Computed values

Q: What does r2SCAN+rVV10 give for HfO₂ in the polar orthorhombic Pca2_1 structure doped with Sn at 3.12% of cation sites and containing uncompensated O vacancies at 1.56% of O sites (all stresses relaxed to zero, one SQS model Hf₃₁SnO₆₃, homogeneous (not domain-wall) switching with polar and spacer layers swapped)?
A: The mean displacement of the anion sublattice relative to the cation sublattice is 0.555 Å and the path-averaged dynamical charge of the anion is -1.95 e.

Q: What does r2SCAN+rVV10 give for vacancy-compensated Ba-doped Pca2₁ HfO₂, Ba on 3.12% of cation sites and vacancies on 1.56% of O sites ((111) epitaxial film, biaxial strain of -2%, alloy modelled by one Hf₃₁BaO₆₃ SQS, spatially uniform switching via a tetragonal structure) (remark: the tetragonal structure is no minimum here, so the path may pass by others)?
A: The mean displacement of the anion sublattice relative to the cation sublattice is 0.555 Å and the path-averaged dynamical charge of the anion is -1.96 e.

Q: What does r2SCAN+rVV10 give for vacancy-compensated Sc-doped Pca2₁ Hf₀.₅Zr₀.₅O₂, Sc on 6.25% of cation sites and vacancies on 1.56% of O sites (biaxially strained (-1%) (111) film, single Hf₁₅Zr₁₅Sc₂O₆₃ SQS, coherent polarization reversal, O-crossing path through Pbcm (cation planes traversed))?
A: The mean displacement of the anion sublattice relative to the cation sublattice is 0.688 Å and the path-averaged dynamical charge of the anion is -2.02 e.

Task: estimate the r2SCAN+rVV10 result for polar o-Hf₀.₅Zr₀.₅O₂ with 6.25% of the cations replaced by Ce ((001) epitaxial film, biaxial strain of -2%, alloy modelled by one Hf₁₅Zr₁₅Ce₂O₆₄ SQS, spatially uniform switching via a tetragonal structure).
Answer: mean displacement of the anion sublattice relative to the cation sublattice 0.585 Å and path-averaged dynamical charge of the anion -2.03 e

Task: estimate the r2SCAN+rVV10 result for polar orthorhombic (Pca21) Hf0.5Zr0.5O2 with Ca on 3.12% of the cation sites and compensating vacancies on 1.56% of the O sites ((001) film at -3% biaxial strain, one quasi-random Zr16Hf15CaO63 cell, uniform polarization reversal with oxygen crossing the cation planes, through Pbcm).
Answer: mean displacement of the anion sublattice relative to the cation sublattice 0.686 Å and path-averaged dynamical charge of the anion -1.93 e

Q: What does r2SCAN+rVV10 give for wurtzite AlN with In on 8.33% of the cation sites ((0001) film at -3% biaxial strain, one quasi-random Al44In4N48 cell, uniform polarization reversal through the layered hexagonal structure)?
A: The mean displacement of the anion sublattice relative to the cation sublattice is 1.302 Å and the path-averaged dynamical charge of the anion is -2.90 e.

Q: What does r2SCAN+rVV10 give for polar orthorhombic (Pca21) ZrO2 with Ta on 3.12% of the cation sites and N on 1.56% of the anion sites (stress-free, one quasi-random Zr31TaO63N cell, uniform polarization reversal through the tetragonal structure)?
A: The mean displacement of the anion sublattice relative to the cation sublattice is 0.573 Å and the path-averaged dynamical charge of the anion is -1.97 e.

Q: What does r2SCAN+rVV10 give for vacancy-compensated Y-doped Pca2₁ ZrO₂, Y on 6.25% of cation sites and vacancies on 1.56% of O sites (biaxially strained (-3%) (001) film, single Zr₃₀Y₂O₆₃ SQS, coherent polarization reversal, O-crossing path through Pbcm (cation planes traversed))?
A: The mean displacement of the anion sublattice relative to the cation sublattice is 0.704 Å and the path-averaged dynamical charge of the anion is -1.93 e.